DFT results

According to r2SCAN+rVV10, chalcopyrite CdSiAs2 [I-42d] has a lattice thermal conductivity in its best direction at 300 K by the Boltzmann equation in r2SCAN of 7.74 W/(m K).

At the r²SCAN level, the mercury indium oxide HgIn2O4 [Fd-3m] shows a lattice thermal conductivity in its best direction at 300 K by the Boltzmann equation in r2SCAN of 4.30 W/(m K).